DFT results

r²SCAN predicts that SmCo3B2 [P6/mmm] has a C11 of 389 GPa, a C12 of 98.3 GPa, a C13 of 126 GPa, a C33 of 328 GPa and a C44 of 134 GPa.